Computed values

r2SCAN gives VReFe₄ in F4̄3m (-1% (001) biaxial strain) a density of states within about 0.2 eV of the Fermi energy of 1.021 states/eV per atom, a spin polarization near the Fermi level of -3.82 % and a largest on-site spin moment of 2.605 Bohr magnetons. PBEsol gives CrFe₅Ni in R3m a density of states within about 0.2 eV of the Fermi energy of 1.462 states/eV per atom, a spin polarization near the Fermi level of -1.75 % and a largest on-site spin moment of 1.796 Bohr magnetons. PBEsol+SOC predicts that SrAg₄ in I4/mmm has a density of states within about 0.2 eV of the Fermi energy of 0.364 states/eV per atom. WC predicts that Pt2Mo-type VNi₂ in Immm (+3% [010]/[100] shear strain) has a density of states within about 0.2 eV of the Fermi energy of 0.853 states/eV per atom, a mean Fermi speed of 3.485 10⁵ m/s, an energy relative to the unstrained structure of 4.662 meV per atom and a τ of 4.441 GPa. WC predicts that ordered Mg₀.₅Zn₀.₅Pt₃ in Fm3̄m has a density of states within about 0.2 eV of the Fermi energy of 0.892 states/eV per atom. WC gives ScP in P6̄m2 (+3% strain applied along the [112̄0] axis) a density of states within about 0.2 eV of the Fermi energy of 0.184 states/eV per atom and a mean Fermi speed of 3.959 10⁵ m/s. PBEsol gives Ba₂AuAg₃Sn₄ in P4̄m2 a density of states within about 0.2 eV of the Fermi energy of 0.512 states/eV per atom. optB88-vdW predicts that Y₆CoBiSb in P6̄ (+1% (101̄0) biaxial strain) (remark: doubtful: the average over energy may be far from the value at the Fermi level itself, and can even change the other way) has a density of states within about 0.2 eV of the Fermi energy of 1.297 states/eV per atom. MS2 gives CoNi5 in C2/m a density of states within about 0.2 eV of the Fermi energy of 0.387 states/eV per atom, a spin polarization near the Fermi level of -24.13 % and a largest on-site spin moment of 1.794 Bohr magnetons. MN15-L predicts that 1T-ZrTe2 in P-3m1 (+1.6% uniaxial strain along [1-100]) has a density of states within about 0.2 eV of the Fermi energy of 0.242 states/eV per atom and a mean Fermi speed of 3.909 10⁵ m/s. LDA predicts that Sc₂TiO in P6₃/mmc has a density of states within about 0.2 eV of the Fermi energy of 0.809 states/eV per atom. r2SCAN predicts that ZnAu in P4/mmm (in the unit cell of TaAu) has a density of states within about 0.2 eV of the Fermi energy of 0.288 states/eV per atom, a mean Fermi speed of 12.37 10⁵ m/s, a modulus of rigidity (Hill average) of 9.73 GPa, a VRH Young's modulus of 27.94 GPa, an elastic stiffness coefficient c11 of 120.0 GPa and an elastic stiffness coefficient c12 of 60.92 GPa. PBEsol gives Zr₄WN₄ in I4/m a density of states within about 0.2 eV of the Fermi energy of 0.212 states/eV per atom. optB88-vdW predicts that delta′-NbN has a density of states within about 0.2 eV of the Fermi energy of 0.207 states/eV per atom and a mean Fermi speed of 4.339 10⁵ m/s. r2SCAN predicts that Zr₂Al₃Ni in R3̄m has a density of states within about 0.2 eV of the Fermi energy of 0.847 states/eV per atom. HSE06 gives Ta₅Mo₂ in C2/m a density of states within about 0.2 eV of the Fermi energy of 0.681 states/eV per atom, a modulus of rigidity (Hill average) of 88.60 GPa, a VRH Young's modulus of 234.7 GPa, a VRH Poisson's ratio of 0.325, a longitudinal wave velocity of the polycrystalline aggregate of 4.753 km s⁻¹ and a transverse elastic wave velocity in the polycrystal of 2.423 km s⁻¹. r2SCAN gives DyNi₂Pb in Fm3̄m a density of states within about 0.2 eV of the Fermi energy of 2.261 states/eV per atom, a mean Fermi speed of 1.225 10⁵ m/s, a spin polarization near the Fermi level of -71.22 % and a largest on-site spin moment of 4.761 Bohr magnetons. HSE06 predicts that LaCu₂Ga₂ in P4/nmm (in the unit cell of LaRh₂Ga₂) has a density of states within about 0.2 eV of the Fermi energy of 0.511 states/eV per atom. PBEsol gives RuPt₂Al₄ in C2/m a density of states within about 0.2 eV of the Fermi energy of 0.438 states/eV per atom, a spin polarization near the Fermi level of -1.23 % and a largest on-site spin moment of 0.272 Bohr magnetons. HSE06 predicts that AuSnBi in I4mm (in the unit cell of AgSnBi) (remark: doubtful) has a density of states within about 0.2 eV of the Fermi energy of 0.382 states/eV per atom and a mean Fermi speed of 9.381 10⁵ m/s. WC predicts that CoNi₄Cu₃ in P2/m (+2% (001) biaxial strain) has a density of states within about 0.2 eV of the Fermi energy of 1.142 states/eV per atom, a spin polarization near the Fermi level of -62.80 % and a largest on-site spin moment of 1.740 Bohr magnetons. WC predicts that RhNi3Cu4 in I4/mmm (at 20 GPa) has a density of states within about 0.2 eV of the Fermi energy of 1.420 states/eV per atom, a spin polarization near the Fermi level of -29.06 % and a largest on-site spin moment of 0.318 Bohr magnetons. LDA gives Pt2Al3 in P63/mmc (at 6 GPa) a density of states within about 0.2 eV of the Fermi energy of 0.398 states/eV per atom. LDA gives SrMg₅Ge₂O in Cm a density of states within about 0.2 eV of the Fermi energy of 0.261 states/eV per atom. BEEF-vdW predicts that Cr₂Ga₂Se₅ in P3̄m1 has a density of states within about 0.2 eV of the Fermi energy of 0.400 states/eV per atom and a largest on-site spin moment of 3.683 Bohr magnetons. mBEEF gives Pt₂Ni₃Pb₄ in P3m1 (3 GPa) a density of states within about 0.2 eV of the Fermi energy of 0.485 states/eV per atom. PBEsol predicts that Co₂PdSi₂ in P3m1 has a density of states within about 0.2 eV of the Fermi energy of 0.756 states/eV per atom, a spin polarization near the Fermi level of -42.13 % and a largest on-site spin moment of 1.810 Bohr magnetons. r2SCAN predicts that Nb₄ZnC₂As in P6̄m2 (-0.75% (0001) biaxial strain) has a density of states within about 0.2 eV of the Fermi energy of 0.342 states/eV per atom, an energy relative to the unstrained structure of 1.797 meV per atom and an avg. in-plane stress (+ = tension) of -2.381 GPa. PBEsol+SOC gives KSmS2 in R-3m a density of states within about 0.2 eV of the Fermi energy of 1.947 states/eV per atom, a largest on-site spin moment of 5.098 Bohr magnetons and a maximum absolute site-resolved orbital moment m_orb of 2.006 Bohr magnetons. HSE06 predicts that CoPt₃Ni₂Si₃ in Imm2 has a density of states within about 0.2 eV of the Fermi energy of 0.423 states/eV per atom. HSE06 gives Hf₅Co₄Ge in P4/mmm a density of states within about 0.2 eV of the Fermi energy of 0.294 states/eV per atom, a spin polarization near the Fermi level of 13.81 % and a largest on-site spin moment of 1.696 Bohr magnetons. HSE06 predicts that MoNbSe₂Te₂ in P3m1 has a density of states within about 0.2 eV of the Fermi energy of 0.475 states/eV per atom.